MACE-MPA-0 (machine-learned potential) predicts that MgHfBi (space group I4/mmm) has a bulk modulus of 59 GPa.
DFT-PBEsol predicts that TaCoNiSi3 (space group R3m) has a bulk modulus of 189 GPa.